- Ru(0001)-mediated conversion of Ru(cyclo[CCHCHCHCHCH])(1,3-CHD)* to Ru(1,3-CHD)* and cyclo[CCHCHCHCHCH]*, chd: 1,3-cyclohexadiene: harmonic transition-state theory on rev-vdW-DF2 (remark: this method missed its lab check on barriers) log10 of the forward rate constant in s⁻¹ (200 °C) 7.6, log10 of the forward rate constant in s⁻¹ (300 °C) 8.5, log10 of the forward rate constant in s⁻¹ (400 °C) 9.2, log10 of the backward rate constant in s⁻¹ (300 °C, per site at unit coverages) 10.1